Computed values

Calculations on melt-quenched amorphous Mg0.29Zr0.29Ti0.26La0.16O1.63 with r2SCAN+rVV10 (remark: a learned potential made the glass) yield a mass per unit volume of 4.703 g/cm^3, a Young's modulus (Y) of 115 GPa, an average cation coordination of 5.78, an average bond length d_avg of 2.130 Å and a ΔEf of -3.43 eV/atom.
With a learned potential, we obtain for melt-quenched amorphous Si0.44Y0.28Mg0.2Ti0.08OxNy (N/(N+O) = 0.36) a density (d) of 3.686 g/cm^3, an atom density of 79.20 atoms/nm³ and a mean coordination of the cations of 4.981.
With r2SCAN with HSE06's shift, we obtain for melt-quenched amorphous Hf0.47Al0.4La0.13O1.735 (remark: a learned potential made the glass) a calculated E_Tauc of 5.68 eV and an index of refraction at 633 nm of 1.939.
Calculations on amorphous Sb21As13Ge5Te61 with r2SCAN with HSE06's shift (remark: a learned potential made the glass; this method failed a lab check: Tauc gap, between like materials) yield a calculated E_Tauc of 0.616 eV.
With r2SCAN with HSE06's shift, we obtain for Al20.1Hf9.7Si4.5La3O62.8 glass (remark: a learned potential made the glass) an index of refraction at 633 nm of 1.808.
With r2SCAN with HSE06's shift, we obtain for melt-quenched amorphous Sn0.52In0.31Si0.11Ga0.06O1.815 (remark: a learned potential made the glass) a calculated E_Tauc of 2.55 eV and an index of refraction at 633 nm of 2.001.
Calculations on melt-quenched amorphous Hf0.8Zr0.2O2 with r2SCAN with HSE06's shift (remark: a learned potential made the glass) yield a calculated E_Tauc of 5.28 eV and an index of refraction at 633 nm of 2.108.
With a learned potential, we obtain for melt-quenched amorphous Si0.57Al0.43O1.785 a density (d) of 2.408 g/cm^3, an atom density of 71.91 atoms/nm³ and a mean coordination of the cations of 4.094.